Calculated properties

Crystal & Space group & Case & Theory & Result \\
\hline
AlLi2O4V & P2/m & - & SevenNet-0 (machine-learned potential) & average volume per atom 9 Å3/atom \\
Cd2S3Zn & C2 & (001) plane strained biaxially by +1% & DFT (PBEsol) & electron effective mass m* 0.13 m₀ \\